{"formula": "PbZrBr6", "case": "nanosheet, biaxially strained in plane by +1.5%", "xc": "HSE06@PBE", "computed energy gap [eV]": 4.10}
{"formula": "ZnMg3O4", "sg": "P4mm", "xc": "r2SCAN+D3(BJ)", "electron effective mass m* [m0]": 0.34}
{"formula": "MnNiO2", "sg": "I41/amd", "xc": "GGA-PBE", "magnetization M [μ_B/atom]": 1.54}
{"formula": "IrCu", "sg": "P4/mmm", "xc": "GGA-PBE", "N(E) within ~0.2 eV of EF [states/eV per atom]": 1.553, "mean carrier speed at the Fermi energy [10⁵ m/s]": 3.398}